Simulation summary

According to r2SCAN + spin-orbit coupling, tetragonal SnSb4O12 [I4/mmm, No. 139] has a valence spin splitting of 0.00 meV, a valence spin splitting coefficient α of 0.00 eV Å, a conduction spin splitting of 0.00 meV and a conduction spin splitting coefficient α of 0.00 eV Å.

According to r2SCAN + spin-orbit coupling, orthorhombic YScO3 [Imma, No. 74] has a valence spin splitting of 0.00 meV, a valence spin splitting coefficient α of 0.00 eV Å, a conduction spin splitting of 0.00 meV and a conduction spin splitting coefficient α of 0.00 eV Å.

At the r2SCAN + spin-orbit coupling level, tetragonal NaCd2AlO4 [I-42m, No. 121] shows a valence spin splitting of 0.00 meV and a conduction spin splitting of 0.00 meV.

At the r2SCAN + spin-orbit coupling level, triclinic C6H8N2O6 [P-1, No. 2] shows a valence spin splitting of 0.00 meV, a valence spin splitting coefficient α of 0.00 eV Å, a conduction spin splitting of 0.00 meV and a conduction spin splitting coefficient α of 0.00 eV Å.

According to r2SCAN + spin-orbit coupling, tetragonal InSb4F13 [I-4, No. 82] has a valence spin splitting of 0.00 meV, a conduction spin splitting of 0.00 meV and a conduction spin splitting coefficient α of 0.10 eV Å.

At the r2SCAN + spin-orbit coupling level, cubic Mg4P6N12S [I-43m, No. 217] shows a valence spin splitting of 0.00 meV and a conduction spin splitting of 0.00 meV.

According to r2SCAN + spin-orbit coupling, hexagonal ZrSe2 [P-6m2, No. 187] has a valence spin splitting of 0.00 meV and a conduction spin splitting of 14 meV.

At the r2SCAN + spin-orbit coupling level, tetragonal AlSbO4 [I4_1md, No. 109] shows a valence spin splitting of 0.00 meV, a conduction spin splitting of 0.00 meV and a conduction spin splitting coefficient α of 0.06 eV Å.

According to r2SCAN + spin-orbit coupling, monoclinic Sr2Sn(OH)8 [P2_1/c, No. 14] has a valence spin splitting of 0.00 meV, a valence spin splitting coefficient α of 0.00 eV Å, a conduction spin splitting of 0.00 meV and a conduction spin splitting coefficient α of 0.00 eV Å.

At the r2SCAN + spin-orbit coupling level, monoclinic Rb2HPO4 [P2_1, No. 4] shows a valence spin splitting of 0.00 meV and a conduction spin splitting of 0.00 meV.

At the r2SCAN + spin-orbit coupling level, rhombohedral Ba8P3NCl4 [R-3m, No. 166] shows a valence spin splitting of 0.00 meV, a valence spin splitting coefficient α of 0.00 eV Å, a conduction spin splitting of 0.00 meV and a conduction spin splitting coefficient α of 0.00 eV Å.

According to r2SCAN + spin-orbit coupling, monoclinic LiSr2GeH [P2_1/m, No. 11] has a valence spin splitting of 0.00 meV, a valence spin splitting coefficient α of 0.00 eV Å, a conduction spin splitting of 0.00 meV and a conduction spin splitting coefficient α of 0.00 eV Å.

According to r2SCAN + spin-orbit coupling, SrCo2O4 [P21/m] has a valence spin splitting of 0.00 meV, a valence spin splitting coefficient α of 0.00 eV Å, a conduction spin splitting of 0.00 meV and a conduction spin splitting coefficient α of 0.00 eV Å.

According to r2SCAN + spin-orbit coupling, cubic Rb2CaPbF6 [Fm-3m, No. 225] has a valence spin splitting of 0.00 meV, a valence spin splitting coefficient α of 0.00 eV Å, a conduction spin splitting of 0.00 meV and a conduction spin splitting coefficient α of 0.00 eV Å.

At the r2SCAN + spin-orbit coupling level, orthorhombic CsIO3 [Pmn2_1, No. 31] shows a valence spin splitting of 13 meV, a valence spin splitting coefficient α of 0.20 eV Å, a conduction spin splitting of 100 meV and a conduction spin splitting coefficient α of 0.89 eV Å.

At the r2SCAN + spin-orbit coupling level, hexagonal Na3As [P6_3cm, No. 185] shows a valence spin splitting of 0.00 meV and a conduction spin splitting of 0.00 meV.